Simulation summary

At the rev-vdW-DF2 level, a bilayer of H-WSTe (Te-W-S from the bottom) on H-WSTe (S-W-Te from the bottom) in AbA CbC stacking (anion positions in capital letters, lowest atomic plane first) (remark: not checked against measurements; sensitive to the choice of valence shells) shows an energy relative to AbA BaB stacking of 54.60 meV per unit cell and an interlayer spacing between the facing atomic planes of 3.812 Å.
At the r2SCAN+rVV10 level, a bilayer of H-WSeTe (Te-W-Se from the bottom) on H-WSeTe (Se-W-Te from the bottom) with its upper layer shifted 5/6 of the cell's long diagonal from AbA AcA stacking (sites lettered from the bottom, anions in capitals, AbA BaB is at 1/3) (remark: not checked against measurements) shows an energy relative to AbA BaB stacking of 63.20 meV per unit cell and an interlayer spacing between the facing atomic planes of 4.044 Å.